crystal, space group, theory, bare plasma frequency ωpl [eV], Fermi velocity vF (rms) [×10⁵ m/s], bulk resistivity × electron mean free path [×10⁻¹⁶ Ω m²], lowest plasma frequency ωp [eV], largest principal value of ωp [eV], ρ0λ along the best axis [×10⁻¹⁶ Ω m²]
CaCo2O2(PO4)2, Fddd, r2SCAN+U, 1.68, 2.38, 47.8, 0.81, 2.16, 35.3
PdCuSn2, P-3m1, r2SCAN, 7.26, 11.1, 10.6, 6.25, 7.71, 9.69